Calculated properties

Task: estimate the PBEsol+DMFT result for hexagonal vanadium monoselenide (P63/mmc, #194) (+2.4% uniaxial strain along [1-100]) (remark: not the ground state).
Answer: largest paramagnetic-state d-shell local moment at long times 2.950 μB and maximum equal-time d-shell moment 3.098 μB

Q: What does PBEsol+DMFT give for orthorhombic Pd5Mn (Amm2, #38)?
A: The largest paramagnetic-state d-shell local moment at long times is 4.138 μB and the maximum equal-time d-shell moment is 4.212 μB.

Q: What does PBEsol+DMFT give for hexagonal CoPd3 (P63/mmc, #194) (+1.5% biaxial strain in the (0001) plane, other dimensions held)?
A: The largest paramagnetic-state d-shell local moment at long times is 1.901 μB and the maximum equal-time d-shell moment is 2.029 μB.

Task: estimate the PBEsol+DMFT result for Mn2Au4Ag3 (C2/m).
Answer: largest paramagnetic-state d-shell local moment at long times 3.925 μB and maximum equal-time d-shell moment 3.998 μB